Calculated properties

Si(001)-(2×1) slab with the remaining surface sites passivated by hydrogen, band of the symmetric Sn-H stretch of SnH3 bonded to Ge (one mode per cell) at the reacting site after the step SnH4(g) → SnH3* + H* (at the two atoms of one dimer (bare Ge and bare Ge)), 2.4 nm² cell / r²SCAN+rVV10 (remark: not checked against measurements; this method's intensities are noisy on Si and Ge, and weak ones by twofold or more; the product may have lower forms) / out-of-plane IR intensity per cell 49 km/mol